Computed values

Al1 Ti1 (#12), (010)-oriented surface, thickness t = 4.4 Å | PET-OMat-S (machine-learned potential) | surface energy σ: 1.78 J/m^2
Rh1 Ru1 (#166), (11-20)-oriented surface, thickness t = 6.7 Å | GGA-PBE | surface energy σ: 2.65 J/m^2
O4 Si1 Ti1 (#65), (010)-oriented surface, thickness t = 15.9 Å | SCAN (remark: doubtful: it includes the strain energy of another functional's geometry) | surface energy σ: 1.32 J/m^2
Ni1 Pd1 (#166), (10-10)-oriented surface, thickness t = 5.4 Å | GGA-PBEsol | surface energy σ: 2.08 J/m^2
Cd1 Ge1 N2 (#160), (11-20)-oriented surface, thickness t = 6.7 Å | GGA-PBE | surface energy σ: 0.56 J/m^2
TiCu (Pnma), (100) surface, 5.2 Å film | r²SCAN (remark: doubtful: it includes the strain energy of another functional's geometry) | surface energy σ: 1.94 J/m^2
Cd1 Li1 Pt1 Sn1 (#216), (110)-oriented surface, thickness t = 4.6 Å | r²SCAN | surface energy σ: 0.73 J/m^2
Co2P (Pnma), (001) surface, 13.1 Å film | GGA-PBEsol | surface energy σ: 2.34 J/m^2
β-brass (CuZn) (Pm-3m), (110) surface, 18.8 Å film | revPBE+D3(BJ) (remark: doubtful: it includes the strain energy of another functional's geometry) | surface energy σ: 2.19 J/m^2
O4 Ru1 V1 (#65), (010)-oriented surface, thickness t = 13.1 Å | r²SCAN (remark: doubtful: it includes the strain energy of another functional's geometry) | surface energy σ: 0.67 J/m^2
Ni1 Ru1 Si4 (#123), (101)-oriented surface, thickness t = 15.9 Å | r²SCAN (remark: doubtful: the cells may differ in a second way, such as a distortion that only some of them made, so their differences needn't come from the stated change) | surface energy σ: 1.18 J/m^2
C1 Ge1 Si2 (#8), (010)-oriented surface, thickness t = 6.8 Å | RPBE (remark: doubtful: it includes the strain energy of another functional's geometry) | surface energy σ: 0.92 J/m^2